Computed values

r2SCAN+U predicts that CuBe2CoO4 [R3m] has a relative weight of four-phonon processes in the scattering of heat-conducting phonons at room temperature (r2SCAN+U Boltzmann transport) of 8.6 %.

r2SCAN+rVV10 predicts that Cs2 Ge1 Mg1 Te4 [I-42m] has a magnetic moment of 0.00 μB per atom.

r²SCAN predicts that Cd4 Ge2 Mg1 Se3 Te4 [P3m1] has an average volume per atom of 29.9 Å³/atom.

r2SCAN+rVV10 gives the (001) surface of VO2F [Pnma] a surface energy σ of 0.27 J/m^2.

r2SCAN+rVV10 gives Ge1 Sb2 Te1 [P6_3mc] a shear modulus of 20 GPa and a Young's modulus of 49 GPa.

r²SCAN gives Mn4 O8 Rb1 [C2/m] an average volume per atom of 15.1 Å³/atom.

G0W0@r2SCAN predicts that zero-dimensional perovskite Cs4SnBr6 (start: r²SCAN) has a lowest direct QP gap from one-shot GW starting from r2SCAN of 5.56 eV and a lowest direct bandgap relative to the fundamental bandgap (one-shot GW from r2SCAN) of 0.03 eV.

r²SCAN gives Pt3 Rb4 S5 [Fmmm] an E_form of -0.99 eV atom⁻¹.

r2SCAN+U+rVV10 gives the (10-10) facet of hexagonal perovskite BaNiO3 (non-spin-polarized) a surface energy σ of 0.87 J/m^2.

r2SCAN+rVV10 predicts that Cl3 In3 S2 Te1 [Cmc2_1] has a magnetic moment of 0.00 μB per atom.

r²SCAN predicts that the (111) facet of Os1 S2 Si2 [P2_1/c] has a surface energy σ of 1.19 J/m^2.

r²SCAN predicts that B16 Dy3 Mn4 Na1 [Pm] has a bulk modulus B of 192 GPa.

rev-vdW-DF2 predicts that BaZnSi [P4/nmm] has a volumetric mass density of 5.08 g cm⁻³, an E_hull (compound itself excluded from the hull) of 37 meV atom⁻¹ and a DOS at E_F of 0.13 per eV per atom.

r²SCAN predicts that CaYPd6B [F-43m] has a magnetic moment of 0.00 μB per atom.

r²SCAN predicts that the (110) surface of Ca2Si5N8 [Cc] (remark: may be polar) has a surface energy σ of 2.24 J/m^2.

r2SCAN+rVV10 predicts that Ag2 Ba1 Br2 O2 [I4/mmm] has an E_form of -1.10 eV atom⁻¹.

r²SCAN gives As1 Cu1 Na2 S4 [C2] a shear modulus of 10.8 GPa and a Young's modulus of 29.1 GPa.

r2SCAN+rVV10 gives Se1 Te2 [C2/m] a volumetric mass density of 6.44 g cm⁻³, an E_hull (compound itself excluded from the hull) of 81 meV atom⁻¹, an atomisation energy per atom of 2.51 eV atom⁻¹ and a DOS at E_F of 0.29 per eV per atom.

PBEsol predicts that BeGeP2 [I-42d] (temperature: 300) has a largest principal value of the PBEsol BTE lattice thermal conductivity tensor at room temperature of 58.10 W/(m·K), a directionally averaged isotopically pure lattice thermal conductivity κ_lat at room temperature from the Boltzmann transport equation with the PBEsol functional of 67.79 W/(m·K), a four-phonon scattering fraction for heat-carrying phonons at room temperature (BTE, PBEsol) of 6.2 %, a phonon mean free path at 50% cumulative lattice thermal conductivity at room temperature (BTE, PBEsol) of 470.1 nm, a lattice thermal conductivity along the a axis at room temperature from the Boltzmann transport equation with the PBEsol functional of 56.97 W/(m·K) and a κ_L along b at room temperature (BTE, PBEsol) of 56.97 W/(m·K).

r2SCAN+rVV10 predicts that ZnSi3SbAs [P-3m1] has a calculated direct band gap of 0.41 eV.

r2SCAN+rVV10, from the optical spectrum predicts that Ta3N2 [P63/mmc] has an intraband plasma energy ħω_p of 3.68 eV.

r2SCAN+rVV10 gives Li2MgGeTe4 [I-4] an average volume per atom of 30.9 Å³/atom.

r2SCAN+rVV10 gives Ag3 P1 [I-43d] (non-spin-polarized) an E_form of 0.10 eV atom⁻¹.

Boltzmann equation in PET-MAD, on a structure that the potential relaxed and DFT didn't predicts that B4 Hf1 O8 [P-31m] (temperature: 300) has an average lattice thermal conductivity at room temperature from the Boltzmann transport equation with a machine-learned potential of 14.27 W/(m·K), a MLIP-BTE lattice thermal conductivity κ_L in the best-conducting direction at room temperature of 14.74 W/(m·K), a κ_L along the lowest-κ direction at room temperature (MLIP, BTE) of 14.04 W/(m·K), a ratio of maximum to minimum directional lattice thermal conductivity at room temperature from the Boltzmann transport equation with a machine learning interatomic potential of 1.05, a directionally averaged lattice thermal conductivity κ_L of the isotopically pure crystal at room temperature from the phonon BTE with an ML potential of 14.52 W/(m·K) and a mean relative phonon linewidth at room temperature (BTE, machine-learning potential) of 1.02 %.